PBEsol gives Co6Zn3SnPb2 in Immm a mixing energy relative to Co$_{2}$ZnSn and Co$_{2}$ZnPb in the Fm$\bar{3}$m structure of 1.438 meV per atom, a Poisson's ratio ν$_{H}$ in the Hill approximation of 0.402, a polycrystalline P-wave velocity of 4.288 km/s, a polycrystalline shear wave velocity of 1.734 km/s and a Debye temperature from elastic constants of 245.9 K.

PBEsol predicts that BeHgSn2As4 in I-42m has an average volume per atom of 24.7 A^3/atom.

PBEsol gives Bi$_{2}$O$_{2}$Te in I4/mmm (+1.6% (001) biaxial strain, out-of-plane dimension fixed) a lowest ω$_{opt}$(Γ) (< 0 if imaginary) of 29.72 cm-1.

TASK gives VInBiF6 in P3 a total magnetic moment per atom of 0.33 μB per atom.